Calculated properties

Q: What does PBEsol give for the orthorhombic titanium silicide TiSi (010) surface (space group Cmmm, no. 65) (16.4 Å thick layer)?
A: The surface formation energy is 1.40 J m⁻².